{"compound": "interstitial H near the interface of Si0.75Ge0.25 strained to Si(001)", "system": "4.1 Å from interface 1 toward the Si0.75Ge0.25 bulk, bonded to 1 Ge and 1 Si when q = +1, to 1 Si when q = -1", "method": "HSE06", "remark": "one site in one model; a metastable level; this method missed its lab check; includes rebonding", "optical (vertical) defect level for charge +1 → 0, referenced to the valence band edge of Si0.75Ge0.25 [eV]": 0.77, "E_rel (q: +1 → 0, after the vertical transition) [eV]": 0.10, "optical (vertical) defect level for charge 0 → +1, referenced to the valence band edge of Si0.75Ge0.25 [eV]": 0.62, "E_rel (q: 0 → +1, after the vertical transition) [eV]": 0.05, "ΔQ (+1/0) [amu^½ Å]": 7.1}
{"compound": "Si_2Ge≡Si• center near the nitrided SiO2/Si0.75Ge0.25(110) interface (Si0.75Ge0.25 strained to match Si)", "system": "in the Si0.75Ge0.25, 0.7 Å away from interface 1", "method": "HSE06", "remark": "one site in one model; this method failed its lab check on Si and SiC", "optical (vertical) defect level for charge 0 → -1, referenced to the valence band edge of Si0.75Ge0.25 [eV]": 1.06, "E_rel (q: 0 → -1, after the vertical transition) [eV]": 0.38, "optical (vertical) defect level for charge -1 → 0, referenced to the valence band edge of Si0.75Ge0.25 [eV]": 0.26, "E_rel (q: -1 → 0, after the vertical transition) [eV]": 0.42, "ΔQ (0/-1) [amu^½ Å]": 3.1}